DFT results

harmonic transition-state theory on optB88-vdW//rev-vdW-DF2 predicts that the reaction Mo(N(CH3)2)* + H* → Mo* + HN(CH3)2* on Mo(110) (remark: the same calculation in rev-vdW-DF2 missed its lab check on barriers; the saddle is only one stage's, and another may be higher; DFT didn't follow the whole path) has a lg(k$_f$/s⁻¹) at 200 °C, site-normalised, unit coverages of 0.0, a lg(k$_f$/s⁻¹) at 300 °C, site-normalised, unit coverages of 2.4, a lg(k$_f$/s⁻¹) at 400 °C, site-normalised, unit coverages of 4.1 and a log10 of the site-normalized backward rate constant in s⁻¹ at unit coverages, 300 °C of 8.5.
harmonic transition-state theory on optB88-vdW//rev-vdW-DF2 gives the reaction BH$_3$* + Cl* → BH$_2$* + HCl* on Rh(111) precovered with 4.0 Cl per nm² (1.01 nm² surface supercell) (remark: the same calculation in rev-vdW-DF2 missed its lab check on clean surfaces' barriers; only an estimate, as no saddle converged) a lg(k$_f$/s⁻¹) at 200 °C, site-normalised, unit coverages of 3.7, a lg(k$_f$/s⁻¹) at 300 °C, site-normalised, unit coverages of 5.4 and a lg(k$_f$/s⁻¹) at 400 °C, site-normalised, unit coverages of 6.7.
harmonic transition-state theory on RPBE//rev-vdW-DF2 predicts that C6* (chain) → 2 CCC* on Ru(0001) (chain-C6: a chain of bare carbon atoms) has a log10 of the forward rate constant in s⁻¹ at 200 °C of 0.0, a log10 of the forward rate constant in s⁻¹ at 300 °C of 2.1, a log10 of the forward rate constant in s⁻¹ at 400 °C of 3.6 and a log10 of the site-normalized backward rate constant in s⁻¹ at unit coverages, 300 °C of -1.1.
harmonic transition-state theory on optB88-vdW//rev-vdW-DF2 gives surface decomposition of CH$_3$CH(CH$_3$)N* to CH$_3$C(CH$_3$)N* + H* on the Si termination of CoSi$_2$(111) (remark: the same calculation in rev-vdW-DF2 missed its lab check on barriers) a log10 of the forward rate constant in s⁻¹ at 200 °C of 8.6, a log10 of the forward rate constant in s⁻¹ at 300 °C of 9.4, a log10 of the forward rate constant in s⁻¹ at 400 °C of 9.9 and a log10 of the site-normalized backward rate constant in s⁻¹ at unit coverages, 300 °C of 3.2.
harmonic transition-state theory on r2SCAN+rVV10//rev-vdW-DF2 gives the reaction HCl* + O* → OH* + Cl* on Al-terminated γ-TiAl(110) (remark: the same calculation in rev-vdW-DF2 missed its lab check on barriers; the slab's lower magnetic state isn't used) a lg(k$_f$/s⁻¹) at 200 °C, site-normalised, unit coverages of 11.1, a lg(k$_f$/s⁻¹) at 300 °C, site-normalised, unit coverages of 11.2 and a lg(k$_f$/s⁻¹) at 400 °C, site-normalised, unit coverages of 11.2.
harmonic transition-state theory on r2SCAN+rVV10//rev-vdW-DF2 gives SiCl$_3$N(CH$_3$)$_2$* → N(CH$_3$)$_2$* + SiCl$_3$* on Ni/Si-terminated NiSi(111) (remark: the same calculation in rev-vdW-DF2 missed its lab check on barriers; only an estimate, as no saddle converged; further bonds break past the saddle) a log10 of the forward rate constant in s⁻¹ at 200 °C of 2.6, a log10 of the forward rate constant in s⁻¹ at 300 °C of 4.4, a log10 of the forward rate constant in s⁻¹ at 400 °C of 5.7, a log10 of the site-normalized backward rate constant in s⁻¹ at unit coverages, 300 °C of -7.1 and a log10 of the fraction of gas-phase collisions with the surface that lead to reaction at 300 °C of -7.1.
harmonic transition-state theory on RPBE//rev-vdW-DF2 predicts that the conversion of Al(CH$_3$CH(CH$_2$)CH$_3$)3 and TiCl$_4$ into Al(CH$_3$CH(CH$_2$)CH$_3$)3Cl and TiCl$_3$ (all adsorbed) on the aluminum-terminated (110) face of Al$_3$Ti (remark: the saddle is only one stage's, and another may be higher; DFT didn't follow the whole path) has a lg(k$_f$/s⁻¹) at 200 °C, site-normalised, unit coverages of 2.5, a lg(k$_f$/s⁻¹) at 300 °C, site-normalised, unit coverages of 4.5, a lg(k$_f$/s⁻¹) at 400 °C, site-normalised, unit coverages of 5.9 and a log10 of the site-normalized backward rate constant in s⁻¹ at unit coverages, 300 °C of 2.3.
harmonic transition-state theory on r2SCAN+rVV10//rev-vdW-DF2 predicts that the reaction CNH2* → CNH* + H* on Si-terminated hexagonal MoSi2(10-11) (remark: the same calculation in rev-vdW-DF2 missed its lab check on barriers; the barrier may be too low, as DFT didn't follow the whole path) has a log10 of the forward rate constant in s⁻¹ at 200 °C of 2.5, a log10 of the forward rate constant in s⁻¹ at 300 °C of 4.3, a log10 of the forward rate constant in s⁻¹ at 400 °C of 5.5 and a log10 of the site-normalized backward rate constant in s⁻¹ at unit coverages, 300 °C of 0.2.